Simulation summary

MgGeSe2 in P4/mmm
functional: PBEsol
formation energy: -0.75 eV/atom

TaW4 in I4/m
functional: HISS
volume: 16.1 Å³/atom

Ba2CoAu in R3m
functional: PBEsol
remark: doubtful
mean Fermi velocity: 2.193 10⁵ m/s

La2Fe2CoPtB4 in C222, uniaxially strained by +0.75% along [001]
functional: PBEsol
calculated band gap: 0.00 eV